Simulation summary

Crystal; System; Theory; Remark; Result
Mg solute at the (10-11)[1-210] STGB in hcp Ru; occupying Ru lattice sites, 1.52 solutes per nm²; r2SCAN + Landauer transport; "this method missed its lab check on pure metals' clean boundaries; may not be converged"; "specific resistance added to the clean boundary's 0.202 fΩ m²; specific resistance 0.486 fΩ m²; mean electron reflection probability 44.1 %; Landauer conductance per area 0.9078 ×10¹⁵ S/m²"
interstitial O at the 52.2° Σ75 asymmetric GB in bcc Mo with (3 -4 0)/(2 -11 10) planes; number 73 of 142 candidate sites, most stable first, ranked by a machine-learned force field, solute areal density 0.67 nm⁻²; r2SCAN + Landauer transport; this method missed its lab check on pure metals' clean boundaries; "specific resistance added to the clean boundary's 0.052 fΩ m²; specific resistance 0.997 fΩ m²; mean electron reflection probability (incident from the (3 -4 0) grain) 54.3 %; mean electron reflection probability (incident from the (2 -11 10) grain) 53.6 %; Landauer conductance per area 0.5418 ×10¹⁵ S/m²"
Cl impurity in a Σ3 [1-10](112) symmetric tilt boundary of FCC Cu; occupying Cu lattice sites, 6.39 solutes per nm²; PBEsol + Landauer transport; "the same calculation in r2SCAN missed its lab check on pure metals' clean boundaries; the solute changed the boundary's structure; may not be converged"; "specific resistance added to the clean boundary's 0.801 fΩ m²; specific resistance 0.905 fΩ m²; mean electron reflection probability 50.5 %; Landauer conductance per area 0.5587 ×10¹⁵ S/m²"